Q: What does DFT-r2SCAN give for Lu₂TeS in P6₃/mmc, #194?
A: The density of states within about 0.2 eV of the Fermi level is 0.232 states/eV per atom, the shear modulus (Hill average) is 48.32 GPa, the Young's modulus (Hill average) is 122.4 GPa, the energy relative to the R-3m structure is -46.08 meV/atom, the Poisson's ratio (Hill average) is 0.266 and the longitudinal speed of sound in a polycrystal is 4.049 km/s.

Task: estimate the DFT (LDA) result for Ti₂Bi in I4/mmm, #139 (at 8 GPa).
Answer: density of states within about 0.2 eV of the Fermi level 1.215 states/eV per atom